Calculated properties

Q: What does ωB97M-V/SMD//B3LYP-D4 with 12 explicit outer waters give for aqueous-phase [Fe(NH₃)(H₂O)₅]3+ (oct., spin mult. 6)?
A: The net IAO charge on the outer-sphere waters is 0.91 e.

Task: estimate the ωB97M-V/SMD//B3LYP-D4 with 12 explicit outer waters result for the [GaCl(OH)(H₂O)₄]⁺ cation in water (octahedral, spin multiplicity 1).
Answer: net IAO charge on the outer-sphere waters 0.43 e

Q: What does ωB97M-V/SMD//B3LYP-D4 with 12 explicit outer waters give for the [Cr(NH₃)(OH)(H₂O)₄]2+ cation in aqueous media (octahedrally coordinated, quartet spin state)?
A: The net IAO charge on the outer-sphere waters is 0.51 e.

Task: estimate the ωB97M-V/SMD//B3LYP-D4 with 12 explicit outer waters result for aqueous [TeO(HO2)3(OH)2]⁻ (octahedral, singlet, ligand bound by 3 O, protonated at O ×3; ligand, in any protonation state: peroxide).
Answer: net IAO charge on the outer-sphere waters -0.07 e

Task: estimate the ωB97M-V/SMD//B3LYP-D4 with 12 explicit outer waters result for aqueous [WO2(C2H3O2)2(OH)2]²⁻ (octahedral, singlet, ligand bound by 2 carboxyl O; ligand, in any protonation state: acetate).
Answer: net IAO charge on the outer-sphere waters -0.56 e

Task: estimate the ωB97M-V/SMD//B3LYP-D4 with 12 explicit outer waters result for [NbOCl(OH)₄]²⁻(aq) (octahedral, spin multiplicity 1) (remark: a species often fell apart among outer waters).
Answer: net IAO charge on the outer-sphere waters -0.51 e

Task: estimate the ωB97M-V/SMD//B3LYP-D4 with 12 explicit outer waters result for aqueous [Zn(C2H3N4)(H2O)5]⁺ (octahedral, singlet, ligand bound by 1 ring N; ligand, in any protonation state: 3-amino-1,2,4-triazole).
Answer: net IAO charge on the outer-sphere waters 0.17 e

Q: What does ωB97M-V/SMD//B3LYP-D4 with 12 explicit outer waters give for aqueous [CoF5(H2O)]²⁻ (octahedral, singlet) (remark: a species may have a lower form)?
A: The net IAO charge on the outer-sphere waters is -0.36 e.

Q: What does ωB97M-V/SMD//B3LYP-D4 with 12 explicit outer waters give for [Ta(C₃H₄O₃)(OH)₃(H₂O)] in aqueous solution (octahedral, singlet, ligand bound by 1 alcohol O and 1 carboxyl O; ligand, in any protonation state: L-lactate)?
A: The net IAO charge on the outer-sphere waters is 0.09 e.

Task: estimate the ωB97M-V/SMD//B3LYP-D4 with 12 explicit outer waters result for aqueous [Cu(C3H10N2)(H2O)]⁺ (trigonal planar, singlet, ligand bound by 2 amine N; ligand, in any protonation state: 1,3-diaminopropane).
Answer: net IAO charge on the outer-sphere waters 0.14 e

Task: estimate the ωB97M-V/SMD//B3LYP-D4 with 12 explicit outer waters result for [Sn(C₃H₂O₄)(OH)₄]²⁻(aq) (octahedral, singlet, ligand bound by 2 carboxyl O; ligand, in any protonation state: malonate).
Answer: net IAO charge on the outer-sphere waters -0.53 e

Task: estimate the ωB97M-V/SMD//B3LYP-D4 with 12 explicit outer waters result for aqueous [Si(C6H6O7)(OH)2(H2O)] (trigonal bipyramidal, singlet, ligand bound by 1 alcohol O and 1 carboxyl O, protonated at carboxyl O ×2; ligand, in any protonation state: citrate).
Answer: net IAO charge on the outer-sphere waters 0.29 e

Task: estimate the ωB97M-V/SMD//B3LYP-D4 with 12 explicit outer waters result for the [FeCl(H₂O)₅]⁺ cation in water (high-spin octahedral, S = 2).
Answer: net IAO charge on the outer-sphere waters 0.32 e

Q: What does ωB97M-V/SMD//B3LYP-D4 with 12 explicit outer waters give for [Al(C₃H₂O₄)(OH)(H₂O)₃] in aqueous solution (octahedral, singlet, ligand bound by 2 carboxyl O; ligand, in any protonation state: malonate)?
A: The net IAO charge on the outer-sphere waters is 0.11 e.

Q: What does ωB97M-V/SMD//B3LYP-D4 with 12 explicit outer waters give for aqueous [CrO2F3]⁻ (trigonal bipyramidal, singlet)?
A: The net IAO charge on the outer-sphere waters is -0.13 e.

Q: What does ωB97M-V/SMD//B3LYP-D4 with 12 explicit outer waters give for aqueous [Zn(CH2N5)2(H2O)4] (octahedral, singlet, ligand bound by 2 ring N; ligand, in any protonation state: 5-aminotetrazolate)?
A: The net IAO charge on the outer-sphere waters is -0.13 e.

Task: estimate the ωB97M-V/SMD//B3LYP-D4 with 12 explicit outer waters result for the [Mn(NH₃)₃(H₂O)₃]2+ cation in aqueous media (oct., spin mult. 6).
Answer: net IAO charge on the outer-sphere waters 0.38 e

Q: What does ωB97M-V/SMD//B3LYP-D4 with 12 explicit outer waters give for CrCl₃(OH)(H₂O)₂⁻ (aq) (octahedrally coordinated, quartet spin state)?
A: The net IAO charge on the outer-sphere waters is -0.10 e.

Q: What does ωB97M-V/SMD//B3LYP-D4 with 12 explicit outer waters give for the [Ru(C₂H₄NO₂)(H₂O)₄]2+ cation in aqueous media (octahedral, doublet, ligand bound by 1 O on N and 1 carbonyl O, protonated at amide N; ligand, in any protonation state: acetohydroxamate)?
A: The net IAO charge on the outer-sphere waters is 0.63 e.

Q: What does ωB97M-V/SMD//B3LYP-D4 with 12 explicit outer waters give for the [Ni(C₂H₇O₇P₂)(H₂O)₅]⁺ cation in water (octahedral, triplet, ligand bound by 1 phosphoryl O, protonated at alcohol O and phosphoryl O ×3; ligand, in any protonation state: 1-hydroxyethane-1,1-diphosphonate)?
A: The net IAO charge on the outer-sphere waters is 0.41 e.

Task: estimate the ωB97M-V/SMD//B3LYP-D4 with 12 explicit outer waters result for aqueous [Cu(NH3)3(H2O)2]²⁺ (square pyramidal, doublet).
Answer: net IAO charge on the outer-sphere waters 0.34 e

Q: What does ωB97M-V/SMD//B3LYP-D4 with 12 explicit outer waters give for aqueous [VOCl2(H2O)3] (octahedral, doublet)?
A: The net IAO charge on the outer-sphere waters is 0.30 e.

Task: estimate the ωB97M-V/SMD//B3LYP-D4 with 12 explicit outer waters result for the [Ru(C₂H₇NO)(H₂O)₄]2+ cation in aqueous media (octahedral, singlet, ligand bound by 1 alcohol OH and 1 amine N, protonated at coordinated alcohol O; ligand, in any protonation state: ethanolamine).
Answer: net IAO charge on the outer-sphere waters 0.45 e

Task: estimate the ωB97M-V/SMD//B3LYP-D4 with 12 explicit outer waters result for [SbOF(OH)₄]²⁻(aq) (octahedral, spin multiplicity 1).
Answer: net IAO charge on the outer-sphere waters -0.64 e

Task: estimate the ωB97M-V/SMD//B3LYP-D4 with 12 explicit outer waters result for [Si(C₂H₃O₂)₂(OH)₂(H₂O)] in aqueous solution (trigonal bipyramidal, singlet, ligand bound by 2 carboxyl O; ligand, in any protonation state: acetate).
Answer: net IAO charge on the outer-sphere waters 0.06 e

Task: estimate the ωB97M-V/SMD//B3LYP-D4 with 12 explicit outer waters result for the [Ru(C₃H₄N₂)(OH)(H₂O)₄]2+ cation in aqueous media (octahedral, doublet, ligand bound by 1 ring N, protonated at ring N; ligand, in any protonation state: imidazole).
Answer: net IAO charge on the outer-sphere waters 0.53 e

Task: estimate the ωB97M-V/SMD//B3LYP-D4 with 12 explicit outer waters result for the [HfCl₂(H₂O)₅]2+ cation in aqueous media (pentagonal bipyramidal, S = 0).
Answer: net IAO charge on the outer-sphere waters 0.81 e

Task: estimate the ωB97M-V/SMD//B3LYP-D4 with 12 explicit outer waters result for the [Fe(C₃H₅NO₂S)(H₂O)₃]⁺ cation in water (octahedral, sextet, ligand bound by 1 amine N, 1 carboxyl O and 1 thiol S; ligand, in any protonation state: L-cysteinate) (remark: a ligand is largely a radical, so the oxidation state is only formal).
Answer: net IAO charge on the outer-sphere waters 0.28 e

Task: estimate the ωB97M-V/SMD//B3LYP-D4 with 12 explicit outer waters result for aqueous [Ni(C4H5NO4)(H2O)3] (octahedral, triplet, ligand bound by 1 amine N and 2 carboxyl O; ligand, in any protonation state: iminodiacetate).
Answer: net IAO charge on the outer-sphere waters -0.07 e

Task: estimate the ωB97M-V/SMD//B3LYP-D4 with 12 explicit outer waters result for the [Pt(C₆H₅N₃)(H₂O)₃]2+ cation in aqueous media (square planar, singlet, ligand bound by 1 ring N, protonated at ring N; ligand, in any protonation state: benzotriazole).
Answer: net IAO charge on the outer-sphere waters 0.64 e

Task: estimate the ωB97M-V/SMD//B3LYP-D4 with 12 explicit outer waters result for the [Cu(C₆H₄N₃)(H₂O)₄]⁺ cation in water (square pyramidal, doublet, ligand bound by 1 ring N; ligand, in any protonation state: benzotriazole).
Answer: net IAO charge on the outer-sphere waters 0.30 e

Q: What does ωB97M-V/SMD//B3LYP-D4 with 12 explicit outer waters give for aqueous [Ti(C6H11NO4)(OH)2] (octahedral, singlet, ligand bound by 1 alcohol O, 1 alcohol OH, 1 amine N and 1 carboxyl O, protonated at coordinated alcohol O; ligand, in any protonation state: bicinate)?
A: The net IAO charge on the outer-sphere waters is -0.08 e.